Q: What does r2SCAN with spin-orbit coupling give for La<sub>3</sub>Au<sub>3</sub>Bi<sub>4</sub> in #220?
A: The spin splitting at the valence edge in r2SCAN is 25 meV, the spin splitting at the conduction edge in r2SCAN is 0.000 meV and the valley splitting of the valence edge in r2SCAN is 0.000 meV.

Q: What does r2SCAN+rVV10 give for Li<sub>2</sub>(BF<sub>4</sub>)F in #141?
A: The shear modulus is 32 GPa and the Young's modulus is 80 GPa.

Q: What does r2SCAN meta-GGA give for MgInGaO<sub>4</sub> in #74?
A: The volume is 11.3 Å³/atom.

Q: What does r2SCAN meta-GGA give for Ti<sub>2</sub>Ga in #194?
A: The bulk modulus is 119 GPa.

Task: estimate the r2SCAN+DMFT at 600 K with a fixed double counting result for TaAs in #109.
Answer: magnetic ions' share of the states at the poorer edge of the gap by DMFT, taken as 0 if there is no gap or a wide band sets it 0.00 %

Q: What does GW (G0W0 from HSE06) give for Mg2ZnS3 in Cmc21?
A: The computed band gap is 5.19 eV.

Task: estimate the r2SCAN+rVV10 result for CaCuAs in #194.
Answer: density 5.05 g/cm³, energy above competing phases -86 meV/atom and cohesive energy 4.08 eV/atom

Q: What does r2SCAN+DMFT at 600 K give for SrV<sub>3</sub>O<sub>7</sub> in #59?
A: The magnetic ions' share of the states at the poorer edge of the gap by DMFT, taken as 0 if there is no gap or a wide band sets it is 85 %.